## CuNiO(SO4) [#2]
a test of r²SCAN+U's magnetic order (no splitting calculated) results
mean altermagnetic splitting in HSE06: 0.000 eV

## NaMn2SbTe [I41md]
a study of an altermagnet's splitting in HSE06 (with r²SCAN's k-mesh correction) results
remark: from a coarse k-mesh
mean altermagnetic splitting in HSE06: 0.228 eV

## perovskite rubidium copper trifluoride [#140]
a test of r²SCAN+rVV10's magnetic order (no splitting calculated) results
mean altermagnetic splitting in HSE06: 0.000 eV

## iron oxychloride [#59]
a test of r²SCAN+U's magnetic order (no splitting calculated) results
mean altermagnetic splitting in HSE06: 0.000 eV

## ZnMn2(BO3)2 [#18]
a study of an altermagnet's splitting in HSE06 (with r²SCAN's k-mesh correction) results
remark: from a coarse k-mesh
mean altermagnetic splitting in HSE06: 0.074 eV

## Mo2O5 [C2/c]
a study of an altermagnet's splitting in HSE06 (with r²SCAN+U's k-mesh correction) results
remark: from a coarse k-mesh
mean altermagnetic splitting in HSE06: 0.285 eV

## copper hydroxyfluoride [#14]
a test of r²SCAN+rVV10's magnetic order (no splitting calculated) results
mean altermagnetic splitting in HSE06: 0.000 eV

## Cd4MnSe5 [#82]
a test of r²SCAN+rVV10's magnetic order (no splitting calculated) results
mean altermagnetic splitting in HSE06: 0.000 eV

## Ni2(PO4)F [P-1]
a test of r²SCAN+U's magnetic order (no splitting calculated) results
mean altermagnetic splitting in HSE06: 0.000 eV

## RuO(SO4) [C2/c]
a test of r²SCAN's magnetic order (no splitting calculated) results
mean altermagnetic splitting in HSE06: 0.000 eV

## manganese(III) fluoride [#15]
a test of r²SCAN+rVV10's magnetic order (no splitting calculated) results
mean altermagnetic splitting in HSE06: 0.000 eV

## Li2MnOS [#139]
a study of an altermagnet's splitting in HSE06 (with r²SCAN's k-mesh correction) results
mean altermagnetic splitting in HSE06: 0.111 eV

## Mn2OSe [Pna21]
a test of r²SCAN's magnetic order (no splitting calculated) results
mean altermagnetic splitting in HSE06: 0.000 eV

## iron(III) sulfide [#9]
a test of r²SCAN's magnetic order (no splitting calculated) results
mean altermagnetic splitting in HSE06: 0.000 eV

## Mg4Ni2TiO8 [#139]
a study of an altermagnet's splitting in HSE06 (with r²SCAN's k-mesh correction) results
remark: from a coarse k-mesh
mean altermagnetic splitting in HSE06: 0.050 eV

## copper iron sulfide [#33]
a study of an altermagnet's splitting in HSE06 (with r²SCAN's k-mesh correction) results
mean altermagnetic splitting in HSE06: 0.011 eV